Computed values

formula; space group; theory; magnetic moment [μB per atom]
Rh3Ga2Ge5; I-43m; r²SCAN; 0.00